DFT results

Within r2SCAN+rVV10, a bilayer of α-In2Se3 (fourfold side down) on α-In2Se3 (fourfold side up) with its upper layer shifted 1/6 of the cell's long diagonal from AcBbA AbBcA stacking (sites lettered from the bottom, anions in capitals, AcBbA BcCaB is at 1/3) (remark: not checked against measurements; a layer's own planes slip at some shifts, so it may keep its form only by symmetry) is found to have an energy relative to AcBbA BcCaB stacking of 49.78 meV per unit cell, an interlayer spacing between the facing atomic planes of 3.373 Å and an electrostatic potential step (vacuum above minus below) of -34.2 mV.
Cu at the coincidence interface of Al(111) with Al2-terminated α-Al2O3(0001) (most stable site, one solute atom per 0.83 nm², matched at 3:1 surface cells, rotated by 30°, Al2O3 strained by 2.8% and 2.8%) was studied in r2SCAN meta-GGA (remark: an idealized interface, with no sites tried inside the Al2O3; the interface's composition is only metastable), where its shortest Cu-Al distance from the solute equals 2.56 Å, its Hirshfeld magnetic moment of the Cu solute equals 0.00 μB and its Voronoi volume of the Cu solute equals 15.6 Å³.
Within scalar-relativistic MP2, a free pair of neutral antimony and barium atoms (lowest electronic state found, relative to the separate atoms) (remark: not checked against measurements) is found to have an interaction energy (1.6 Å apart) of 36.98 eV, an interaction energy (1.8 Å apart) of 17.85 eV, an interaction energy (2 Å apart) of 8.369 eV, an interaction energy (2.2 Å apart) of 3.202 eV, an interaction energy (2.4 Å apart) of 0.686 eV and an interaction energy (2.6 Å apart) of -0.424 eV.
The reaction H* + H* → H2(g) (recombinative desorption) at two bonded surface atoms (Ga-H and As-H) on otherwise clean GaAs(110) (1.35 nm² cell) was studied in HSE06-D3(BJ)//r2SCAN+rVV10 (remark: r2SCAN+rVV10 missed its lab check on barriers; a higher saddle may lie on the way), where its activation barrier equals 1.45 eV and its reverse barrier (from the adsorbed products) equals 1.34 eV.
Within a collision-limit estimate on ωB97M(2)//PBE0-D3(BJ) with Lindemann falloff, the gas-phase reaction MoOF2 → MoF2 + O (remark: not checked against measurements) is found to have a log10 of an upper bound on the rate constant in s⁻¹ (300 °C, in 100 Pa of N2) of -47.2.
Within GGA-PBEsol, the band of the antisymmetric deformation of GeH3 bonded to Si (4 modes per cell) at the reacting site after the step Ge2H6(g) → GeH3* + GeH3* (at the two atoms of one dimer (bare Si and bare Si)) on otherwise H-terminated Si0.25Ge0.75(001)-(2×1) (2.5 nm² cell) (remark: the product may have lower forms) is found to have a harmonic wavenumber (intensity-weighted mean) of 842 cm-1.
[W(OH)3(H2O)3]⁺ dissolved in water (distorted octahedral, triplet) was studied in ωB97M-V/SMD//B3LYP-D4 with no outer waters, where its HOMO energy equals -7.884 eV, its LUMO energy (may be a diffuse state) equals 0.485 eV, its continuum solvation energy equals -366.8 kJ/mol and its dipole moment (about the center of mass) equals 7.73 D.
An O atom (bonded to 3 Ga; 3.52 Å from the defect) (the lower in coupling of 2 such) at an O vacancy (charge +2; the missing O was bonded to 3 Ga; nearest metals Ga at 1.9 Å, Ga at 2.0 Å, Ga at 2.1 Å, Ga at 2.7 Å and Ga at 2.9 Å) in amorphous form of Ga2O3 was studied in LAK on r2SCAN geometries (remark: such values missed their lab check; a learned potential made the glass), where its quadrupole coupling C_Q of ¹⁷O equals 3.84 MHz.
An In atom (bonded to 5 O; 3.97 Å from the defect) at an O vacancy holding one H (charge +1; as H on metal; the missing O was bonded to 2 Ga and 1 Zn; nearest metals Ga at 1.8 Å, Ga at 2.1 Å, Zn at 2.7 Å, In at 3.6 Å and In at 3.9 Å) in low-density amorphous InGaZnO4 (5.24 g/cm³) was studied in r2SCAN meta-GGA (remark: such values missed their lab check, which had only other elements; a learned potential made the glass), where its quadrupole coupling C_Q of ¹¹⁵In equals -221 MHz and its field-gradient asymmetry η equals 0.78.
Within rev-vdW-DF2//r2SCAN+rVV10, the reaction O-H* + MoCl5 → O-MoCl4* + HCl at a full inhibitor layer of aniline (bound by aniline + OH* → C6H6N* + H2O; 4.2 per nm²), less one molecule per cell, on Cu2O(100) with 5.6 bridging OH/nm² (model of native copper oxide) (1.43 nm² cell) (remark: not checked against measurements) is found to have a reaction energy (from the separated reactants to the separated products) of -0.46 eV.
gaseous BCl2(OEt) (name: dichloro(ethoxy)borane) was studied in PBE0-D3(BJ)//ωB97X-D3(BJ) (remark: not checked against measurements), where its vertical ionization energy equals 10.93 eV and its adiabatic ionization energy equals 10.37 eV.
Within binary-encounter-Bethe (BEB) theory on Hartree-Fock orbitals with an ωB97M-V threshold, gaseous Si(OH)3(OEt) (name: ethoxytrihydroxysilane) (remark: not checked against measurements) is found to have an electron-impact ionization rate coefficient (Maxwellian electrons, kT = 2 eV) of 1.2e-16 m³/s, an electron-impact ionization rate coefficient (Maxwellian electrons, kT = 3 eV) of 1.3e-15 m³/s, an electron-impact ionization rate coefficient (Maxwellian electrons, kT = 5 eV) of 1.1e-14 m³/s and an electron-impact ionization rate coefficient (Maxwellian electrons, kT = 10 eV) of 7.4e-14 m³/s.
A Ti atom (bonded to 3 O at 1.92 to 2.08 Å and 4 N at 2.24 to 2.37 Å; bonded to the added O; 0.6 Å outside the electrode's outer plane) at interstitial O (1.7 Å into the amorphous ZrO2 from the electrode's outer plane) in a stack of TiN(001)–amorphous ZrO2–TiN(001) junction with O added at an areal density of 5.2 nm⁻² was studied in LAK ΔSCF on r2SCAN geometries (remark: atoms' shifts narrowly missed their lab check; one small model of the interface; includes a wider rearrangement of the stack; atoms move off their sites), where its core-level Ti 2p binding-energy shift (relative to the same atom without the defect) equals 0.29 eV.
N_O in amorphous In-Zn oxide (In:Zn = 1:3) (at an O site originally bonded to Zn at 1.95 Å, Zn at 2.00 Å, Zn at 2.03 Å, In at 2.05 Å, Fermi level at the conduction band minimum, against ½N2 and ½O2) was studied in DD-PBE0 (remark: a learned potential made the glass; not checked against measurements, and a related check on crystals missed; a single hole may be bound too weakly; one site in one model), where its formation energy (charge 0) equals 4.88 eV.
Within HSE06+rVV10 on r2SCAN+rVV10 geometries, one Li atom on free-standing monolayer 1H-WS2 with two neighbouring S vacancies in the upper face (remark: not checked against measurements) is found to have a barrier to pass through the sheet from where it lands (from above) of 5.40 eV and a barrier to pass through the sheet from where it lands (from below) of 5.27 eV.
gaseous RuH2F (name: fluorodihydridoruthenium) was studied in ωB97M-V//ωB97X-D3(BJ) (remark: a species has a lower, rearranged form), where its Ru 4d share of the orbital emptied by vertical ionization equals 89 %, its F 2p share of the orbital emptied by vertical ionization equals 9 % and its root-mean-square radius of the orbital emptied by vertical ionization equals 1.1 Å.